Simulation summary

## bare ruthenium(0001), reaction MoO2Br2 → MoOBr2* + O*, 1.01 nm² cell
rev-vdW-DF2//r2SCAN+rVV10 results
remark: r2SCAN+rVV10 missed its lab check on barriers; a higher saddle may lie on the way; a lower path may exist; a structure isn't fully relaxed
ETS − E(separated reactants): -2.23 eV